DFT results

[HSE06] PbZnTe2 (P63mc), atomically thin sheet, 2 layers (remark: doubtful): ionization potential = 5.28 eV
[PET-MAD-S 1.6 (machine-learned potential)] ThSc (P4/mmm) (remark: doubtful: the cell and its end members may not have kept one structure): energy of mixing from Th and Sc in the Fm-3m structure = -45.52 meV/atom
[r2SCAN] TiHf2NbO8 (C2/m) (remark: doubtful: it includes the strain energy of another functional's geometry): formation energy = -3.35 eV per atom
[revPBE] LaScBiAlO6 (R3) (remark: doubtful): hole mass (harmonic mean over directions) = 2.760 m_e
[LDA] TiSn2S6 (C2/m): formation energy = -0.78 eV per atom
[HSE06@PBE] Ga2TeSe (P63mc), sheet, 4 layers (remark: doubtful): ionization potential = 4.58 eV
[MACE-MPA-0 (machine-learned potential)] SnSiO4 (Cmmm), (010) surface, 6.4 Å film: surface energy = 0.94 J/m²
[PBE+D3(BJ)] GeSSe (P3m1), antimony substitutional on germanium, 1 in 9: substitution energy = 0.11 eV
[PBE] bcc Fe (Im-3m), substitutional platinum impurity, 1 in 32: lattice constant a = 2.854 Å, mean distance from the doped site to its 8 nearest neighbours = 2.533 Å, change in volume per atom = 2.608 %
[HSE06+D4] In7P2As5 (R3m): calculated widest gap near the Fermi level = 0.592 eV, calculated gap between filled and empty levels = 0.592 eV
[MACE-MPA-0 (machine-learned potential)] TaSiAs (P4/nmm), neutral Ta-on-As antisite, 24-atom cell, from the pure elements: formation energy = 2.91 eV
[r2SCAN] ScAuGa (P63mc), (11-20) face, 4.4 Å film: calculated band gap = 0.00 eV
[WC] wurtzite GaN, neutral gallium interstitial, 36-atom cell: calculated widest gap near the Fermi level = 0.938 eV, calculated gap between filled and empty levels = 0.000 eV [experimental value: undoped GaN (hexagonal, P63mc): band gap 3.4 eV]
[r2SCAN] YPtGa3 (I-4m2), (100) surface, 6.1 Å film: calculated band gap = 0.00 eV
[PBE+D3(BJ)] NbWSe4 (P-6m2), neutral selenium-on-tungsten antisite, 24-atom cell: mean outward shift of the defect site's first shell of neighbours = 0.107 Å, largest shift of a host atom = 0.175 Å
[PBEsol] ordered inverse spinel Zn2TiO4, neutral missing titanium atom, 28-atom cell: net spin moment of the cell = 3.999 μB, largest spin moment on one atom = 0.581 μB